Calculated properties

RbAgF3 in I4/mcm, after r2SCAN structural relaxation by r²SCAN + Boltzmann transport with a constant relaxation time (remark: this method missed its lab check on Hall coefficients for a constant mean free path; the mean Hall coefficient's sign depends on the scattering that is assumed) -> ordinary weak-field Hall coefficient at 295 K (negative if electron-like) (field along a) 1.84 ×10⁻¹⁰ m³/C, ordinary weak-field Hall coefficient at 295 K (negative if electron-like) (field along c) 8.03 ×10⁻¹⁰ m³/C, ordinary weak-field Hall coefficient at 295 K (negative if electron-like) (averaged over directions) 3.90 ×10⁻¹⁰ m³/C
pair of neutral Ag and Ta atoms in vacuum, lowest state identified, atoms colliding head-on, vs. initial relative kinetic energy by scalar-relativistic CCSD(T) (remark: not checked against measurements) -> distance of closest approach (at 300 eV) 0.956 Å, distance of closest approach (at 1000 eV) 0.725 Å, distance of closest approach (at 3000 eV) 0.534 Å
h-BN-like AlN with 33.3% In substitution on the cation sublattice, layers constrained to be planar, epitaxially strained to the (0001) plane of the wurtzite phase at +1% biaxial strain, single Al32In16N48 SQS by r²SCAN+rVV10 (remark: not checked against measurements) -> lattice constant a 3.274 Å, lattice constant c 4.822 Å
amorphous In-Ga-Zn-O (In:Ga:Zn = 2:1:1), In atom (bonded to 5 O at 2.05 to 2.26 Å) (the higher in coupling of 2 such), quenched structure 3, no defects by r2SCAN (remark: such values missed their lab check, which had only other elements; a learned potential made the glass) -> quadrupole coupling C_Q of ¹¹⁵In 186 MHz, field-gradient asymmetry η 0.81
decomposition of adsorbed SiBrCl to adsorbed SiBr and adsorbed Cl on the silicon-terminated (10-11) face of hexagonal MoSi2 by r²SCAN+rVV10//rev-vdW-DF2 (remark: not checked against measurements) -> reaction energy (each species adsorbed separately) -0.59 eV
bond scission of adsorbed CH3COH that gives CH3CO* and H* on rhodium (111) by RPBE//rev-vdW-DF2 (remark: not checked against measurements) -> reaction energy (each species adsorbed separately) -0.47 eV
amorphous In-Ga-Zn-O (In:Ga:Zn = 1:1:4), O atom (bonded to 1 Ga and 3 Zn; 3.18 Å from the defect) at an O vacancy holding one H (charge +1; as H on metal; the missing O was bonded to 1 In, 1 Ga and 2 Zn; nearest metals Ga at 1.9 Å, Zn at 2.0 Å, In at 2.5 Å, Zn at 2.6 Å and Zn at 3.3 Å) by r2SCAN (remark: such values missed their lab check; a learned potential made the glass) -> quadrupole coupling C_Q of ¹⁷O -2.54 MHz, field-gradient asymmetry η 0.62
am-InGaZnO4, O atom (neighbours Ga at 1.91 Å (which has 5 O), In at 2.16 Å (5 O), In at 2.17 Å (5 O), In at 2.22 Å (6 O)), quenched structure 4, no defects by HSE06 ΔSCF on r²SCAN geometries (remark: not checked against measurements; a learned potential made the glass) -> core-level O 1s binding-energy shift (relative to its element's mean in the defect-free film) 0.16 eV
adsorbed aluminum cluster of 3 atoms on the clean Ta-terminated θ-TaN(0001) surface, no reaction with the surface by PBEsol (remark: the same calculation in r2SCAN+rVV10 missed its lab check) -> energy of the heaped or upright form less the flat-lying form 2.56 eV
the gas-phase reaction Rh(acac)3 → Rh(acac)2(CH3) + CH3C(O)CHCO, acac: acetylacetonate by ωB97M(2)//PBE0-D3(BJ) (remark: not checked against measurements) -> reaction enthalpy at 298 K 205.2 kJ/mol
reaction TiF* → Ti* + F* on Si-terminated C54-TiSi2(111) precovered with 8.8 Si per nm², simulation cell of 1.36 nm² in the surface plane by rev-vdW-DF2 (remark: this method missed its lab check on clean surfaces' barriers; the surface itself rearranges; no saddle was found on the path) -> energy of the proposed path's top above the adsorbed reactant 0.90 eV, energy of the proposed path's top above the separately adsorbed products 0.19 eV, energy of the proposed path's top less that on the clean surface, both relative to the gas -0.27 eV
the gas-phase dissociative ionization e⁻ + Ir(acac)(C4H6) → Ir(acac) + 1,3-C4H6⁺ + 2 e⁻, acac: acetylacetonato, ligand: butadiene by B2GP-PLYP-D3(BJ)//ωB97X-D3(BJ) (remark: not checked against measurements) -> thermochemical threshold energy at 0 K 13.22 eV
gas-phase reaction Mo(CH2CHCH2)Cp(CO)2 → Mo(CH2CHCH2)Cp(CO) + CO by a collision-limit estimate on PBE0-D3(BJ) with Lindemann falloff (remark: not checked against measurements; a ground state's spin is unsure) -> log10 of an upper bound on the rate constant in s⁻¹ (300 °C, in 100 Pa of N2) -1.7
surface reaction cyclo[CH(CH3)CH2CH2CH2CH2](ads) → cyclo[C(CH3)CH2CH2CH2CH2](ads) + H(ads) on Ru(0001) by r²SCAN+rVV10//rev-vdW-DF2 (remark: the same calculation in rev-vdW-DF2 missed its lab check) -> activation barrier from the adsorbed reactant 0.74 eV, energy of the transition state relative to the gas-phase reactant -0.22 eV
solid C4H16B2N2 (SMILES C[N+]1(C)[BH2-][N+](C)(C)[BH2-]1), P-1 phase, molecular solid, 1 formula unit in each primitive cell by r²SCAN+rVV10//rev-vdW-DF2 (remark: the same calculation in rev-vdW-DF2 missed its lab check on differences between like compounds) -> static sublimation energy (no vibrations) 74.1 kJ/mol, sublimation enthalpy at 298 K 69.0 kJ/mol
Al5Mo in R-3c by r²SCAN+SOC + Boltzmann transport (remark: the same calculation in r2SCAN missed its lab check) -> phonon-limited resistivity at 295 K (along a) 20.1 μΩ cm, phonon-limited resistivity at 295 K (along c) 20.0 μΩ cm, phonon-limited resistivity at 295 K (averaged over directions) 20.1 μΩ cm
amorphous In-Ga-Zn-O (In:Ga:Zn = 3:1:2), O atom (bonded to 1 In, 1 Ga and 1 Zn; 2.88 Å from the defect) at an O vacancy (charge +2; the missing O was bonded to 1 In, 1 Ga and 2 Zn; nearest metals Zn at 2.3 Å, In at 2.7 Å, Zn at 2.7 Å, Ga at 2.9 Å and Ga at 3.3 Å) by HSE06 on r²SCAN geometries (remark: such values missed their lab check; a learned potential made the glass) -> quadrupole coupling C_Q of ¹⁷O 3.75 MHz
amorphous In-Ga-Zn-O (In:Ga:Zn = 1:2:1), In atom (bonded to 6 O; 3.63 Å from the defect) at an O vacancy holding one H (charge -1; as H on metal; the missing O was bonded to 3 Ga; nearest metals Ga at 1.4 Å, Zn at 2.0 Å, Ga at 2.3 Å, Zn at 3.0 Å and Ga at 3.2 Å) by r2SCAN (remark: such values missed their lab check, which had only other elements; a learned potential made the glass; metals trap two of the electrons, and in HSE06 such forms are almost never as stable as charge +1; the sign means little, as η is near 1) -> quadrupole coupling C_Q of ¹¹⁵In 195 MHz, field-gradient asymmetry η 0.96
cyclo[CH2CH2CH2CHCH]_ads → cyclo[CH2CH2CHCHCH]_ads + H_ads at the Ni/Si-terminated NiSi(111) surface by harmonic transition-state theory on optB88-vdW//rev-vdW-DF2 (remark: the same calculation in rev-vdW-DF2 missed its lab check on barriers) -> log10 of the forward rate constant in s⁻¹ (200 °C) 2.3, log10 of the forward rate constant in s⁻¹ (300 °C) 4.3, log10 of the forward rate constant in s⁻¹ (400 °C) 5.7, log10 of the backward rate constant in s⁻¹ (300 °C, per site at unit coverages) -1.3, log10 of the reaction probability per collision from the gas (300 °C) 0.0
(Gd, Nb)-codoped t-ZrO2 (P42/nmc) with dopants on 3.12% and 3.12% of cation sites, respectively, fully relaxed Zr30GdNbO64 supercell, one special quasi-random structure by HSE06 on r²SCAN+rVV10 geometries (remark: not checked against measurements; 4f levels left out) -> highest filled level relative to the polar Pca21 phase's (aligned at the anions) -0.18 eV, lowest empty level relative to the polar Pca21 phase's (aligned at the anions) 0.14 eV
4H-SiC in P63mc, B on Si's site next to B on Si's site, 4H polytype, charge -1, spin 1/2, on the hexagonal site of Si and the hexagonal site of Si, about C1 symmetry, nucleus: Si with 4 C at 1.87 to 1.90 Å, 1.87 Å from the atom with the most spin, mean of 2 alike by DD-PBE0 on HSE06 geometries -> net spin on the atom (in its Voronoi cell) 0.011 electrons
the gas-phase dissociative electron attachment e⁻ + AsH2Br → AsH2 + Br⁻ by r²SCAN-D4//ωB97X-D3(BJ) (remark: not checked against measurements) -> thermochemical threshold energy at 0 K -0.70 eV
unsupported monoclinic θ-Al2O3(100) film (C2/m, 6 cation layers), orientation referred to a 11.8 Å × 2.9 Å × 5.6 Å cell, 2×1 periodic cell, after adsorption of 1 H2O per 33 Å² on each face by r²SCAN+rVV10 (remark: not checked against measurements) -> change from the bulk in the spacing between cation layers 1 and 2 (counted from the surface, mean of both faces) 0.0 %, change from the bulk in the spacing between cation layers 2 and 3 (counted from the surface, mean of both faces) -0.6 %, change from the bulk in the spacing between cation layers 3 and 4 (counted from the surface, mean of both faces) 0.0 %
otherwise H-covered Si(001)-2×1, reaction GeCl4(g) → GeCl3* + Cl* (dissociative adsorption; GeCl3 goes to the Si atom and Cl to the Ge atom) at neighbouring atoms of two dimers in one row (bare Si and bare Ge), 2.36 nm² cell by transition-state theory on rev-vdW-DF2//r²SCAN+rVV10 (remark: r2SCAN+rVV10 missed its lab check on barriers; a lower path may exist) -> log10 of the rate constant of crossing the barrier in s⁻¹ (from the adsorbed state, 800 °C) 12.0, log10 of the rate constant of crossing the barrier in s⁻¹ (from the adsorbed state, 1000 °C) 12.1